Mg₂CdZnO₄ [#160] / MACE-MPA-0+D3(BJ) (machine-learned potential) / lowest ω_opt(Γ) (< 0 if imaginary) 95.77 cm^-1
Cd₂SSe [#123], (110) facet, slab thickness = 11.1 Å / DFT (LDA) / work function φ 5.4 eV
rutile vanadium dioxide, (100) facet, slab thickness = 9.1 Å / DFT (PBEsol) (remark: doubtful) / surface energy per unit area 0.7 J/m2
TiAl [P-6m2], (11-20) surface, 7.1 Å film / DFT (PBE) / work function φ 3.3 eV
alpha-cristobalite silica, (100) facet, slab thickness = 5.0 Å / DFT (r2SCAN) (remark: doubtful: it includes the strain energy of another functional's geometry) / surface energy per unit area 0.8 J/m2 [experiment: SiO2 (amorphous): mean surface energy 0.27 J/m² (surface enthalpy)]
Al₅PAs₄ [#160], (112̄0) facet, slab thickness = 6.0 Å / rev-vdW-DF2 / IP 5.6 eV
β-silicon nitride [#176], sulfur-for-nitrogen substitution (site 1 of 2), site fraction 1/16 / DFT (PBEsol) / energy of substitution 5.5 eV
RuNiSi4 [R-3m] / DFT (PBEsol) / average volume per atom 14 Å³/atom
Li₂TaNbO₆ [#148] / DFT (PBEsol) / harmonic average of the effective mass of holes over crystal directions 1.680 mₑ / isotropic shear modulus μ (Hill approximation) 99.19 GPa / Hill-averaged Young's modulus 242.9 GPa / single-crystal elastic constant C11 268.7 GPa / single-crystal elastic constant C12 50.54 GPa
In₃AlN₄ [#6] / DFT (PBEsol) / highest Γ-point phonon frequency of the simulation cell 661.6 cm^-1
Zn₆S₄SeTe [#156], antimony-for-zinc substitution (site 3 of 6), site fraction 1/18 / DFT (PBEsol) / cell parameter a 3.891 angstrom / cell parameter along the c axis 19.71 angstrom / mean dopant–neighbour distance over the 4 closest atoms 2.830 angstrom / per-atom volume change ΔV/V0 1.975 %
CuPt-ordered Ga2PAs [R3m], neutral P vacancy, 28-atom cell, from the pure elements / DFT (LDA) (remark: doubtful: it includes the strain energy of another functional's geometry) / formation enthalpy 3.6 eV
wurtzite indium nitride / PBE0 / calculated widest band gap in the vicinity of the Fermi level 1.465 eV / calculated HOMO-LUMO gap 1.465 eV [experiment: band gap 0.7 eV (approximate)]
aluminum sulfide (Al₂S₃) [#167], neutral aluminum monovacancy, sulfur-rich, 40 atoms/cell / PBE+D3(BJ) (remark: doubtful: it includes the strain energy of another functional's geometry) / formation enthalpy 3.1 eV
B₂NP [#160], (112̄0) facet, slab thickness = 7.3 Å / DFT (PBEsol) / IP 5.1 eV
rock-salt titanium nitride [#225] / DFT (PBEsol) / mean density of states in a window of roughly ±0.4 eV centred on EF 0.392 states/eV per atom
Sn3SeTe2 [P-3m1], As substituting for Se, under -0.75% of biaxial strain in the (0001) plane ({111} on the underlying cubic axes), 1 in 4 / DFT (PBEsol) / cell parameter a 4.341 angstrom / cell parameter along the c axis 10.67 angstrom / mean dopant–neighbour distance over the 6 closest atoms 2.914 angstrom / per-atom volume change ΔV/V0 -0.671 %
InAlO₃ [#155] / DFT (PBEsol) / electron effective mass 0.26 mₑ
AlB3P2As2 [R3m] / DFT (LDA) / single-crystal elastic constant C33 321.1 GPa / single-crystal elastic constant C44 77.76 GPa / Poisson's ratio (Hill) 0.200 / empirically estimated Vickers hardness 14.52 GPa / aggregate compressional wave velocity VP 8.090 km s⁻¹ / aggregate shear-wave velocity VS 4.953 km s⁻¹
Ga₂NP [#156], silicon-for-gallium substitution (next to 1 N), 5.56% Si-doped / DFT (PBE) / mean density of states in a window of roughly ±0.4 eV centred on EF 0.057 states/eV per atom
D022 niobium trialuminide / DFT (PBE) / mean density of states in a window of roughly ±0.4 eV centred on EF 0.152 states/eV per atom
Ni₃Ga, thin film exposing the (111) face, ~8 Å thick, outermost Ga replaced by Si / RPBE / net spin moment 0.2 Bohr magnetons per atom
TiSi [Cmmm] / DFT (PBE) / mean density of states in a window of roughly ±0.4 eV centred on EF 0.600 states/eV per atom
SnAsSe₃, indium-for-tin substitution in a sheet, site fraction 1/6 / DFT (PBE) (remark: doubtful) / total magnetic moment per cell 0.500 μB / maximum local spin moment 0.052 μB